formula	symmetry	functional	result
Sc3NiPt2Sn3	P-62m	DFT-r2SCAN	average Bader volume of Sc 11.0 Å3; average Bader volume of Ni 15.8 Å3; average Bader volume of Pt 26.8 Å3; average Bader volume of Sn 21.9 Å3
monoclinic rubidium lutetium nickel sulfide RbLuNiS₃	P2₁/m	r²SCAN+rVV10	energy above the convex hull 71 meV/atom; crystal binding energy relative to isolated atoms 4.78 eV per atom; density 4.65 g/cm^3